DFT results

compound; symmetry; system; functional; median free path (heat carriers) [nm]; median speed (heat carriers) [km/s]; median lifetime (heat carriers) [ps]
Cs1 O1 Pa1 S2; P2₁/m, monoclinic; temperature: 300 K; r²SCAN+rVV10; 9.5; 1.5; 6.3
Cr1 Fe1 Mg1 O4; Imma, orthorhombic; temperature: 300 K; r²SCAN+U; 180; 4.3; 35